When V<sub>3</sub>CrMo (Cmcm) is calculated with PET-OMat-S (machine-learned potential), the ΔH<sub>f</sub> is -0.07 eV/atom. When BiSF (Pnma) is calculated with r2SCAN+D3(BJ), the ΔH<sub>f</sub> is -1.46 eV/atom. When NaGaSe<sub>2</sub>O<sub>8</sub> (C2/m) is calculated with r2SCAN meta-GGA, the ΔH<sub>f</sub> is -1.19 eV/atom. When Li<sub>2</sub>AcAlSe<sub>3</sub>S (Cm) is calculated with r2SCAN+D3(BJ)-ATM+SOC, the ΔH<sub>f</sub> is -1.70 eV/atom. When ordered Hg<sub>0.5</sub>Zn<sub>0.5</sub>C<sub>2</sub>N<sub>2</sub>S<sub>2</sub> (I-4) is calculated with GGA-PBEsol, the ΔH<sub>f</sub> is 0.14 eV/atom. We ran AM05 on PtPdSi<sub>4</sub> (P4/mmm) and found that its ΔH<sub>f</sub> is -0.41 eV/atom. We ran DFT-LDA on Sc<sub>3</sub>VRu<sub>4</sub> (P4/mmm) and found that its ΔH<sub>f</sub> is -0.52 eV/atom. When HfNbAl4 (F-43m) is calculated with WC, the ΔH<sub>f</sub> is -0.36 eV/atom. We ran r2SCAN meta-GGA on Be<sub>3</sub>CdZn<sub>3</sub>Se<sub>7</sub> (R3m) and found that its ΔH<sub>f</sub> is -0.81 eV/atom. We ran TM on ordered Mo<sub>2</sub>CSi<sub>0.5</sub>Ge<sub>0.5</sub> (P-6m2) and found that its ΔH<sub>f</sub> is -0.20 eV/atom. When Cs<sub>2</sub>TeI<sub>3</sub>Cl<sub>3</sub> (Fmm2) is calculated with GGA-PBEsol, the ΔH<sub>f</sub> is -1.19 eV/atom. When Zr<sub>2</sub>Cu<sub>3</sub>Si (R-3m) is calculated with HSE06 hybrid DFT (remark: doubtful: it includes the strain energy of another functional's geometry), the ΔH<sub>f</sub> is -0.34 eV/atom.